Ca6Sc15Th2HfO32 (Pm) | DFT (r2SCAN) | cell volume per atom 12.0 Å3/atom
molybdenum pentoxide (Mo2O5) (Pmmn, #59) | r²SCAN+U | cell volume per atom 13.8 Å3/atom
NdSbSiO6 (P312, #149) | DFT (r2SCAN) | cell volume per atom 12.3 Å3/atom
ThBe4N4 (I4/m, #87) | DFT (r2SCAN) | cell volume per atom 8.8 Å3/atom
Be4HgTe5 (P-4m2, #115) | r²SCAN+rVV10 | cell volume per atom 24.6 Å3/atom
SiPN3 (Cc) | DFT (r2SCAN) | cell volume per atom 11.2 Å3/atom
YNb2C3 (P-3m1) | DFT (r2SCAN) | cell volume per atom 12.5 Å3/atom
Ga5As3S3 (Pmm2, #25) | r²SCAN+rVV10 | cell volume per atom 22.5 Å3/atom